First-principles data

Mn3Co, film, in (0001) orientation,, thickness of about 8 Å, with substitution of the outermost Co by Ni / r²SCAN / WF: 5.13 eV
SrPd2Sb [Pnma], (100) surface, 11.6 Å film / LDA / WF: 4.48 eV
Ti2Ge, (10-10) film, about 12 Å thick, with Zr for the outermost Ti / r²SCAN / WF: 3.45 eV
trigonal PdNi2InSb(11-20) slab [P3m1], 8.4 Å slab / r²SCAN+rVV10 / WF: 4.71 eV